Computed values

An O atom (bonded to 2 Ga and 1 Zn; 2.61 Å from the defect) at interstitial H (charge -1; as H on metal; nearest metals Zn at 1.8 Å, Zn at 2.0 Å, Ga at 2.0 Å, Ga at 2.8 Å and Zn at 3.1 Å) in melt-quenched amorphous InGaZnO4 (quench rate 3 K/ps) was studied in r2SCAN (remark: such values missed their lab check; a learned potential made the glass; usually not the lowest form at this charge), where its ¹⁷O C_Q equals -5.66 MHz and its quadrupolar asymmetry equals 0.88.